Computed values

## the gas-phase abstraction Ir(acac)(CO)2 + Cl → Ir(CH3C(O)CHC(CH2)O)(CO)2 + HCl, acac: acetylacetonate
transition-state theory with Eckart tunneling on ωB97M-V//ωB97X-D3(BJ) results
remark: not checked against measurements; the pair may be trapped as a complex
log₁₀[k$_∞$(100 °C)/(cm³ molec⁻¹ s⁻¹)]: -11.4
log₁₀[k$_∞$(200 °C)/(cm³ molec⁻¹ s⁻¹)]: -11.4
log₁₀[k$_∞$(300 °C)/(cm³ molec⁻¹ s⁻¹)]: -11.4
log₁₀[k$_∞$(400 °C)/(cm³ molec⁻¹ s⁻¹)]: -11.4